DFT results

Task: estimate the r2SCAN+rVV10 result for the reaction MoO2Cl2 → MoO2Cl* + Cl* at a full inhibitor layer of pyridine (bound by pyridine → C5H4N* + ½ H2; 5.2 per nm²) on uncovered cubic TaN(100) in a distorted form (1.54 nm² surface unit cell) (remark: the ideal slab's distortion is peculiar to this cell; the reference layer relaxed to a lower form).
Answer: Mo–Cl distance between the reacting atoms in the transition state 2.66 Å and Cl–Ta distance between the reacting atoms in the transition state 2.64 Å

Q: What does r2SCAN+rVV10 give for the reaction MoCl5 → MoCl4* + Cl* at a full inhibitor layer of 1,3-diisopropylimidazol-2-ylidene (bound by IiPr → C9H15N2* + ½ H2; 1.7 per nm²), less one molecule per cell, on clean TiN(100) (1.78 nm² surface unit cell) (remark: its electronic state is in doubt)?
A: The Mo–Cl distance between the reacting atoms in the transition state is 3.33 Å, the Mo–Ti distance between the reacting atoms in the transition state is 2.78 Å and the Cl–Ti distance between the reacting atoms in the transition state is 2.78 Å.

Q: What does r2SCAN+rVV10 give for the reaction MoO2Cl2 → MoO2Cl* + Cl* at a full inhibitor layer of aniline (bound by aniline → aniline*; 1.3 per nm²) on clean Ir(111) surface (1.59 nm² surface unit cell)?
A: The Mo–Cl distance between the reacting atoms in the transition state is 3.93 Å, the Mo–Ir distance between the reacting atoms in the transition state is 2.36 Å and the Cl–Ir distance between the reacting atoms in the transition state is 2.43 Å.